First-principles data

Crystal & System & Theory & Remark & Result \\
\hline
a-InGaZnO$_4$ obtained at a quenching rate of 3 K ps⁻¹ & In atom (bonded to 5 O; 3.27 Å from the defect) at interstitial H (charge -1; as H on metal; nearest metals Zn at 1.6 Å, Zn at 1.7 Å, Ga at 2.7 Å, In at 2.9 Å and In at 3.3 Å) & HSE06 on r2SCAN geometries & such values missed their lab check, which had only other elements; a learned potential made the glass; usually not the lowest form at this charge & ¹¹⁵In quadrupolar coupling constant C_Q -252 MHz \\
a-SiO$_2$ with F at an areal density of 4.1 × 10¹⁴ cm⁻² & etch step (*O)SiF3 + CF4(g) → *OCF3 + SiF4(g) (CF4 breaking the last Si-O back bond; once the site has reacted with 1 HF), Si site, reactant r(Si-F) = 1.56, 1.57, 1.57 Å and r(Si-O) = 1.61 Å, rupture of the 1.61 Å bond, A$_{cell}$ = 1.45 nm² & HSE06-D3(BJ)//r2SCAN+rVV10 with a CCSD(T) cluster correction & not checked against measurements; one patch of a glass that a learned potential made; one site of one small amorphous model; the surface is metastable, as it has a lower form & initial-state adsorption energy E$_{ad}$ (negative for binding) -0.12 eV; energy of reaction for infinitely separated reactants and products 0.07 eV; reaction energy ΔE$_r$ (free reactants to adsorbed products, desorption excluded) -0.22 eV; E$_{des}$ of the gaseous product 0.29 eV \\